reaction Ru(dmpd)2* + O* → Ru(CH3C(CH)CHC(CH2)CH3)(dmpd)* + OH* on Ru(0001), dmpd: 2,4-dimethylpentadienyl by optB88-vdW//rev-vdW-DF2 (remark: the same calculation in rev-vdW-DF2 missed its lab check; a lower path, on which other bonds change too, may exist) => activation barrier with respect to the separately adsorbed reactants 1.23 eV
the reaction CH2* + O* → CH* + OH* on Mo(110) by r2SCAN+rVV10//rev-vdW-DF2 (remark: the same calculation in rev-vdW-DF2 missed its lab check) => activation barrier with respect to the separately adsorbed reactants 1.19 eV